r2SCAN with HSE06 band edges gives N_O in Ge1 O6 Ta2 in Cc (site 4a at 0.42 0.42 0.08) a no. of unpaired e⁻ (charge +2) of 1, a no. of unpaired e⁻ (charge +1) of 0.00, a no. of unpaired e⁻ (charge 0) of 1 and a no. of unpaired e⁻ (charge -1) of 0.00. r2SCAN with HSE06 band edges gives Mg_Tl in K1 O2 Tl1 in R-3m (remark: further charges may be stable) a zero-phonon line energy E_ZPL for capture of an electron by the defect with charge 0 of 1.21 eV, a dFC (electron capture, initial charge state 0) of 0.87 eV, an average phonon energy for electron capture in charge state 0 of 45 meV, a lower-bound Huang-Rhys factor for capture of an electron by the defect with charge 0 of 19.4 and a classical nonradiative multiphonon (NMP) barrier for electron capture in charge state 0 of 0.03 eV. r²SCAN gives the (Ga_Zn–In_Zn) defect complex in wurtzite ZnO a minimum energy found with respect to the nearest pair for charge +2 and defect–defect distance 4.56 Å of -0.15 eV. HSE gives Sn on In's site in InAl3As4 in P-43m a (0/+1) charge transition level above the VBM of 2.07 eV, a (0/+1) charge transition level below the CBM of 0.11 eV, a (-1/0) charge transition level above the VBM of 2.18 eV and a (-1/0) charge transition level below the CBM of 0.00 eV. r2SCAN with HSE06 band edges predicts that Sn on Bi's site in NdBi2O4Br in P4/mmm (in the growth that favours it most) has a defect formation enthalpy with the Fermi energy at midgap of 1.34 eV. r²SCAN predicts that the (101) face of Cu3 O16 P4 Sn1 in Pm (terminated by 2 O over O) has a work function of 7.67 eV. r²SCAN predicts that the (211) face of K1 O3 in I4/mcm (terminated by O over 2 K, from the bulk band edges) has a CBM depth below vacuum of 3.70 eV. r2SCAN+rVV10 with HSE06 band edges gives C on O's site in alpha-V2O5 in Pmmn (site 2a at 0.25 0.25 0.01) (remark: further charges may be stable) an emission FWHM at 300 K for hole capture in charge state +3 of 0.46 eV. r2SCAN+rVV10 gives the (001) face of As2 Cd1 Eu2 in Cmc21 (terminated by half a layer of Eu over Cd) a work function of 2.44 eV. r2SCAN+rVV10 gives the (10-2) face of Bi1 Rb1 S4 Si1 in P21/c (terminated by Bi over 2 S) a surface energy per unit area of 0.28 J m⁻². r2SCAN with HSE06 band edges predicts that Sr vacancy in rock-salt SrO in Fm-3m (in the growth that favours it most) has a formation energy at the VBM for charge state +1 of 3.95 eV, a formation energy at the VBM for charge state -1 of 4.24 eV and a formation energy at the VBM for charge state -2 of 5.59 eV. r2SCAN+rVV10 with HSE06 band edges gives Eu_Zn in ordered ZnTe0.5Se0.5 in Cm (site 2a at 0.75 0 0.22) (remark: further charges may be stable) a no. of unpaired e⁻ (charge 0) of 7. r2SCAN+rVV10 with HSE06 band edges predicts that V_Mg in As4 Cd1 Ge2 Mg1 in I-4 has a no. of unpaired e⁻ (charge -1) of 1 and a no. of unpaired e⁻ (charge -2) of 0.00. HSE gives Ga on Zr's site next to Ta on Zr's site in monoclinic ZrO2 in P21/c (remark: some electrons of Ga_Zr–Ta_Zr(-3) may be the host's own) a (-3/-1) charge transition level above the VBM of 5.17 eV and a (-3/-1) charge transition level below the CBM of 0.03 eV. r2SCAN+rVV10 with HSE06 band edges predicts that H_i in Ge1 I2 La2 in R-3m (remark: further charges may be stable) has a (-1/+1) charge transition level above the VBM of 0.59 eV and a (-1/+1) charge transition level below the CBM of 0.11 eV. r²SCAN gives a substitutionally disordered alloy of In1.5Sc4.5WO12 in R-3 a mean nearest-neighbor In–O bond distance of 2.18 angstrom and a mean nearest-neighbor Sc–O bond distance of 2.14 angstrom.